First-principles data

crystal & space group & system & method & energy relative to the unstrained structure [meV per atom] & σ$_{uniaxial}$ (tensile > 0) [GPa] \\
\hline
In4Te2SeS & P3m1 & +1% uniaxial strain along [11-20], other dimensions held & PBE+D3(BJ) & 0.313 & 0.569 \\